DFT results

* NaLaZr2O6 (space group I-42m, tetragonal): SevenNet-l3i5 (machine-learned potential) volume 14.0 Å^3/atom
* ZrNb3Al2C2 (space group P3m1), at 3 GPa: GGA-PBEsol DOS near EF (about ±0.2 eV) 0.384 states/eV per atom
* TiO2 (space group P42/nmc), at 16 GPa: GGA-PBE (remark: doubtful) orientationally averaged effective hole mass (harmonic average) 1.054 m_0 [measured: TiO2 (anatase, I41/amd) at ambient pressure: hole mass 0.8 m_e]
* IrCu (space group R-3m, rhombohedral), starting model isostructural with CuPt: r²SCAN (remark: doubtful: it includes the strain energy of another functional's geometry) formation enthalpy 0.10 eV atom⁻¹
* TiBiFe2O6 (space group R3), -2.25% uniaxial strain along [0001]: GGA-PBEsol (remark: not the ground state) volume 11.4 Å^3/atom
* cubic lanthanum aluminum oxide, +1.5% (110) biaxial strain: GGA-PBEsol total energy per atom referenced to zero strain 6.329 meV per atom, average in-plane stress (σxx + σyy)/2 (tensile > 0) 6.434 GPa
* YSc2N3 (space group P-3m1, trigonal): PET-OMAD-S (machine-learned potential) VRH shear modulus G 145.6 GPa, isotropic Young's modulus in the Voigt–Reuss–Hill (VRH) scheme 346.8 GPa, single-crystal elastic constant C11 376.0 GPa, single-crystal elastic constant C12 94.66 GPa, single-crystal elastic constant C13 87.74 GPa, single-crystal elastic constant C33 388.9 GPa
* TiTaAlC (space group P-3m1, trigonal): GGA-PBEsol DOS near EF (about ±0.2 eV) 0.272 states/eV per atom
* ordered GaP0.5As0.5 (space group R3m, rhombohedral), with the lattice vectors of In2PAs: GGA-PBEsol lowest zone-centre optic mode frequency (negative when imaginary) 57.00 cm^-1
* vacancy-ordered double perovskite rubidium hexabromoplatinate(IV), with the lattice vectors of Rb2SeBr6: GGA-PBE ⟨dNN⟩ 2.804 angstrom, average of the 6 shortest interatomic distances from the Pt site 2.506 angstrom
* Pt3Zn3Sn2 (space group Pmm2, orthorhombic), [100] axis strained uniaxially by +2%: GGA-PBEsol DOS near EF (about ±0.2 eV) 0.289 states/eV per atom, total energy per atom referenced to zero strain 0.988 meV per atom, uniaxial stress (+ tensile, − compressive) 1.141 GPa
* CsCl-type ruthenium monosilicide (space group Pm-3m, cubic): GGA-PBEsol orientationally averaged unscreened plasma frequency 5.657 eV, orientation-averaged ρλ product 17.71 10⁻¹⁶ Ω m², νH 0.311, polycrystalline P-wave velocity 7.110 km s⁻¹, shear sound speed (polycrystalline) 3.723 km s⁻¹, Debye characteristic temperature from elastic data 536.7 K
* ordered Ge0.25Si0.75O2 (space group C2/m, monoclinic): HSE06@PBE calculated VBM–CBM gap 5.92 eV
* Be3TlPBi2 (space group P-6m2, hexagonal): LAK (remark: doubtful: it includes the strain energy of another functional's geometry) formation enthalpy 0.22 eV atom⁻¹
* In2GaTe4 (space group P3m1, trigonal): r2SCAN+D3(BJ) volume 33.6 Å^3/atom
* WMoS4, sheet, -1.5% biaxial strain in its plane: GGA-PBEsol ⟨dNN⟩ 2.385 angstrom, geometric thickness (center to center of the outermost atoms) 3.162 angstrom, shortest Mo–X distance (X in the first shell) 2.384 angstrom, longest Mo bond length in the first coordination shell 2.388 angstrom
* ZnGeO2 (space group Cmc21, orthorhombic): mBJ orientationally averaged effective hole mass (harmonic average) 0.876 m_0
* HfMoN2 (space group P-3m1, trigonal): r²SCAN density of states at the Fermi level 0.241 states/eV per atom, average Fermi velocity 4.120 10⁵ m/s
* ordered LiTa0.5Nb0.5O3 (space group R3, rhombohedral), +1.5% [1-100]/[11-20] shear strain: GGA-PBE orientationally averaged effective hole mass (harmonic average) 1.978 m_0
* ordered In0.25Al0.5Ga0.25P0.25As0.75 (space group Pm, monoclinic), +0.5% (001) biaxial strain: GGA-PBE calculated minimum direct energy gap 0.784 eV
* Ru2PtAg (space group P3m1), -1.5% biaxial strain in the (0001) plane: r²SCAN calculated VBM–CBM gap 0.00 eV
* Zn6MnO8 (space group Fm-3m, cubic): r²SCAN formation enthalpy -1.64 eV atom⁻¹
* AuGaBi2 (space group P4/mmm, tetragonal): GGA-PBEsol (remark: doubtful) DOS near EF (about ±0.2 eV) 0.454 states/eV per atom, average Fermi velocity 9.719 10⁵ m/s
* ordered InP0.5As0.5 (space group I-42d, tetragonal), +1.6% (100) biaxial strain: GGA-PBEsol volume 27.1 Å^3/atom